Calculations on antimony trioxide (Sb2O3) (P21/c, monoclinic) (-2.4% isotropic strain within the (010) plane) with r2SCAN+D3(BJ) (remark: doubtful: it relaxed to a cell whose proportions differ from the given one's by over 8%) yield an average in-plane stress (tensile positive) of -2.129 GPa.